Calculated properties

amorphous SiO2 surface with Si-CH3 species at an areal density of 4.1 nm⁻², C atom (in a molecule with no bond to the surface; bonded to H and 2 C; one of 5 alike) of intact adsorbed benzaldehyde, coverage 0.69 per nm²
functional: PBEsol ΔSCF on r2SCAN+rVV10 geometries
remark: its lab check passed, but had no case like this; one small patch, and a learned potential made the glass; at best metastable, as a reacted form is lower
core-level C 1s binding energy (from the vacuum level of the adsorbate-free surface, calibrated to one measured line): 289.70 eV

bare α-Al2O3 (0001) substrate, C atom (in C2H5Zn; bonded to 3 H and C) of reacted ZnEt2 (split into C2H5Zn (on O) and C2H5 (on Al)), coverage 0.73 per nm²
functional: r2SCAN ΔSCF on r2SCAN+rVV10 geometries
remark: its lab check passed, but had no case like this; other products may be lower
core-level C 1s binding energy (from the vacuum level of the adsorbate-free surface, calibrated to one measured line): 290.57 eV

Ru(0001) surface with a 1/4 ML p(2×2) oxygen adlayer in hcp hollow sites, C atom (bonded to 3 H and C) of intact adsorbed acetic acid, coverage 0.99 per nm²
functional: r2SCAN ΔSCF on r2SCAN+rVV10 geometries
remark: the hole is probably overscreened in this small cell
core-level C 1s binding energy (from the Fermi level, calibrated to one measured line): 285.69 eV

Ir(111)-(2×2)-O (θ = 1/4, fcc sites), C atom (in CH3; bonded to 3 H, and to O of the surface) of reacted SiMe3(NMe2) (split into C4H12NSi (on Ir and O) and CH3 (on O)), coverage 0.98 per nm²
functional: r2SCAN ΔSCF on r2SCAN+rVV10 geometries
remark: its lab check passed, but had no case like this; other products may be lower
core-level C 1s binding energy (from the Fermi level, calibrated to one measured line): 286.17 eV